When an unsupported 6-cation-layer Hf$_{0.5}$Zr$_{0.5}$O$_{2}$ (001) slab cleaved from the monoclinic P21/c phase (interleaved Hf and Zr planes, top and bottom surfaces each with 3 H$_{2}$O adsorbed per 27 Å² cell) is calculated with r2SCAN on r2SCAN+rVV10 geometries (remark: not checked against measurements; some molecules are loosely bound and turn easily; sensitive to the arrangement of H), the abs(E$_{vac}$(top face) − E$_{vac}$(bottom face)) is 0.25 eV.
We ran r2SCAN+rVV10 on a rearranged form of fluorinated rutile TiO2(110), with terminal F and bridging F, after replacing 0.9 O per nm² by 2 F each (1.15 nm² surface cell) (remark: sensitive to the slab's thickness) and found that its number of broken back bonds per cell is 0.0.
When inward hydrogen diffusion at TaSi$_{2}$(10$\bar{1}$2) (Si-terminated) (without tunnelling corrections, from the most favourable surface site to the most favourable site in the first 2.15 Å below the surface, 1.0 H atoms/nm²) is calculated with rev-vdW-DF2 + harmonic transition-state theory (remark: not checked against measurements), the log10 of the rate coefficient in 1/s at 200 °C is 2.6, the log10 of the rate coefficient in 1/s at 300 °C is 4.4 and the log10 of the rate coefficient in 1/s at 400 °C is 5.7.
We ran DFT-LDA on layered hexagonal (held flat) AlN with Y on 16.7% of the cation sites (clamped to the wurtzite phase's (0001) plane at +2% biaxial strain, one quasi-random Al40Y8N48 cell) (remark: the same calculation in HSE06 missed its lab check) and found that its calculated band gap (counting any defect levels) is 1.95 eV.
We ran DFT (r2SCAN) on interstitial H in amorphous In-Ga-Zn oxide (In:Ga:Zn = 4:1:1) (charge -1, with H bonded to Zn at 1.56 Å, In at 2.35 Å, and 2.66 Å from the nearest O) (remark: a learned potential made the glass; this method's wavenumbers just missed their lab check) and found that its frequency of the highest harmonic H mode is 1769 cm-1 and its Bader net charge on hydrogen is -0.42 e.
When an intermediate of the gas-phase silylation Ir(Me-amd)(CO)2 + SiH4 → Ir(SiH3)(CO)2 + HMe-amd (singlet, whose only reacting bonds are the old Ir-N and the new Ir-Si; HMe-amd: N,N'-dimethylacetamidine, Me-amd: N,N'-dimethylacetamidinate) is calculated with PW6B95-D3(BJ)//ωB97X-D3(BJ) (remark: not checked against measurements), the H(298 K) − ΣH(free reactants, 298 K) is -40.5 kJ mol⁻¹.
When Si-Si bond oxidation by Cl$_{2}$ in water (silicon cluster model Si(SiH$_{3}$)$_{2}$(OH)-SiH$_{3}$) (etchant conc. 1 M, single-step oxidation, 3 added explicit H₂O) is calculated with LC-ωPBE-D3(BJ)/SMD//B3LYP-D4 (remark: this method missed its lab check), the maximum Gibbs energy rise from the reactants or any minimum to a later transition state at 25 °C is 84.3 kJ mol⁻¹ and the log10 k (Eyring, per bond, k in s⁻¹, 25 °C, 1 M etchant) is -2.0.
We ran LAK with a full core hole on r2SCAN geometries on an O atom (neighbours In at 2.15 Å (which has 6 O), In at 2.15 Å (5 O), In at 2.22 Å (6 O), In at 2.60 Å (5 O)) in amorphous In2O3 (defect-free, quenched sample 1, 1 eV broadening, energy scale calibrated to ZnO's measured peak) (remark: not checked against measurements; a learned potential made the glass) and found that its σ$_{peak}$ (O K-edge absorption, 1st of 3 peaks) is 0.93 Mb, its X-ray absorption cross-section σ at the 2nd of 3 O K-edge peaks is 0.79 Mb and its O K-edge absorption cross section at the 3rd of 3 peaks is 0.65 Mb.
When the etch step (*N)3SiF + HF(g) + NH3(g) → (*N)2SiF2 + *NH + NH3(g) (HF breaking the Si-N back bond, with NH3 as the proton's relay) on amorphous Si3N4 with 4.3 NH2 and 4.3 NH per nm² (at the Si that starts bonded to F at 1.61, N at 1.74, N at 1.74 and N at 1.75 Å, whose 1.74 Å bond breaks, 1.16 nm² cell) is calculated with transition-state theory on r2SCAN+rVV10 (remark: this method missed its lab check on barriers; a higher saddle may lie on the way; its edge-sharing tetrahedra may be unusually reactive; one patch of a glass that a learned potential made; one site of one small amorphous model; the surface is metastable, as it has a lower form), the log10 k (k in s⁻¹, reaction from the adsorbed state, 25 °C) is -23.9, the log10 k (k in s⁻¹, reaction from the adsorbed state, 250 °C) is -8.5 and the log10 k (k in s⁻¹, reaction from the adsorbed state, 600 °C) is -0.3.
We ran optB88-vdW//rev-vdW-DF2 on C2H6 adsorbed on Al-terminated γ-TiAl(110) (remark: the same calculation in rev-vdW-DF2 missed its lab check on binding energies) and found that its harmonic free energy of adsorption at 10 Pa and 200 °C is 0.70 eV, its harmonic free energy of adsorption at 10 Pa and 300 °C is 0.88 eV and its harmonic free energy of adsorption at 10 Pa and 400 °C is 1.06 eV.
When a Ga atom (bonded to 4 O at 1.81 to 1.89 Å) (the higher in coupling of 2 such) in amorphous In-Ga oxide (In:Ga = 1:1) (defect-free, quenched sample 2) is calculated with DFT (r2SCAN) (remark: such values missed their lab check; a learned potential made the glass), the C_Q(⁷¹Ga) is 21.4 MHz and the electric-field-gradient (EFG) asymmetry η is 0.43.
We ran DFT (r2SCAN) on interstitial H near the interface of amorphous Al2O3 on amorphous InGa3Zn2O8 (0.9 Å into the amorphous InGa3Zn2O8 from interface 1, bonded to 1 O at charge +1, bonded to 1 Ga + 1 Zn at charge -1) (remark: one site in one model; shallow levels aren't counted) and found that its stable charge state q for any E$_{F}$ in the a-InGa$_{3}$Zn$_{2}$O$_{8}$ gap is 1 e.